When the band of the Si-O stretch of O bonded to Ru and Si (one mode per cell) at the reacting site before the step O-Ru(C5H5)* + H2O + H2O → O-Ru(OH)* + CpH + H2O (earlier: RuCp2 binds at O-H and loses Cp as CpH) on α-cristobalite SiO2(101) with 4.9 single silanols per nm² (1.6 nm² cell) is calculated with PBEsol (remark: not checked against measurements), the IR intensity per cell with the field normal to the surface is 180 km/mol.
When the band of the antisymmetric Si-C stretch of CH3 bonded to Si (mixed with the rock of CH3 bonded to Si; the lower in wavenumber of 2 such; 2 modes per cell) at the reacting site after the step N-H* + SiMe3(NMe2) → N-SiMe3* + HNMe2 on NH₂/NH-terminated amorphous Si₃N₄ (4.3 NH₂/nm², 4.3 NH/nm²) (1.2 nm² cell) is calculated with r2SCAN+rVV10 (remark: not checked against measurements; one small patch, and a learned potential made the glass; the product may have lower forms), the IR intensity per cell with the field normal to the surface is 1.4 km/mol.
When the band of the skeletal bend at C bonded to two C and N (mixed with the skeletal bend at CH bonded to two C and Ru; the 3rd highest in wavenumber of 3 such; one mode per cell) at the reacting site after the step aniline → NHPh* + H* (aniline dissociates at a bond to H) on pristine Ru(0001) slab (1.0 nm² cell) is calculated with PBEsol (remark: not checked against measurements; the product may have lower forms), the IR intensity per cell with the field normal to the surface is 0.4 km/mol.
We ran r2SCAN+rVV10 on the band of the bend of SiH bonded to three Si (2 modes per cell) at the reacting site after the step N-H* + Hf(NEtMe)4 → N-Hf(NEtMe)3* + HNEtMe on Si(100)-(2×1) with coadsorbed NH₂ and H (one pair per dimer, all NH₂ along one edge of the dimer row) (1.2 nm² cell) (remark: not checked against measurements; the product may have lower forms) and found that its IR intensity per cell with the field normal to the surface is 0.7 km/mol.
We ran r2SCAN+rVV10 on the band of the Mo-O stretch of O bonded to three Hf and Mo (mixed with the Mo-O stretch of OH bonded to Hf and Mo; Hf-O stretch of O bonded to three Hf and Mo; one mode per cell) at the reacting site after the step O-MoF5* + H2O → O-MoF4(OH)* + HF (earlier: MoF6 binds at O-H and loses F as HF) on hydroxylated monoclinic HfO₂(-111) with terminal and bridging OH densities of 2.3 and 2.3 nm⁻² respectively (1.3 nm² cell) (remark: not checked against measurements; other bonds also changed, which the equation doesn't show; the product may have lower forms) and found that its IR intensity per cell with the field normal to the surface is 65 km/mol.
When the band of the antisymmetric C-H stretch of CH2 bonded to C and Ir (one mode per cell) at the reacting site after the step Pt(MeCp)Me3 → C9H15Pt* + H* (Pt(MeCp)Me3 dissociates at a C-H bond of the ring's methyl) on pristine Ir(111) slab (1.0 nm² cell) is calculated with PBEsol (remark: not checked against measurements; the product may have lower forms), the IR intensity per cell with the field normal to the surface is 0.0 km/mol.
When the band of the bend of OH bonded to two Al (the 3rd highest in wavenumber of 3 such; 4 modes per cell) at the reacting site after the step O-H* + O-MoF5* → (O)2MoF4* + HF (earlier: MoF6 binds at O-H and loses F as HF) on hydroxylated α-Al2O3(0001), with 15.3 bridging OH per nm² (1.4 nm² cell) is calculated with PBEsol (remark: not checked against measurements; the product may have lower forms), the IR intensity per cell with the field normal to the surface is 100 km/mol.
When the band of the symmetric N-H stretch of weakly hydrogen-bonded NH2 bonded to Al (4 modes per cell) at the reacting site before the step N-H* + Hf(NMe2)4 → N-Hf(NMe2)3* + HNMe2 on AlN(10-10) fully covered with Al–NH₂ and N–H groups (one adsorbate per top-layer Al or N) (0.9 nm² cell) is calculated with rev-vdW-DF2 (remark: not checked against measurements), the IR intensity per cell with the field normal to the surface is 0.8 km/mol.
We ran r2SCAN+rVV10 on the band of the scissor of CH2 bonded to C and three Mo (one mode per cell) at the reacting site after the step Et* → CH2=CH2* + H* (earlier: Et is adsorbed alone) on pristine Mo(110) slab (1.1 nm² cell) (remark: not checked against measurements; the product may have lower forms) and found that its IR intensity per cell with the field normal to the surface is 1.2 km/mol.
We ran r2SCAN+rVV10 on the band of the antisymmetric Zn-O stretch of O bonded to Al and two Zn (mixed with the skeletal bend at Al bonded to two Cl and two O; one mode per cell) at the reacting site before the step O-H* + O-AlCl2* → (O)2AlCl* + HCl (earlier: AlCl3 monomer binds at O-H and loses Cl as HCl) on amorphous InGaZnO₄ surface model (OH coverage = 6.9 nm⁻²) (1.2 nm² cell) (remark: not checked against measurements; one small patch, and a learned potential made the glass; other bonds also changed, which the equation doesn't show) and found that its IR intensity per cell with the field normal to the surface is 0.8 km/mol.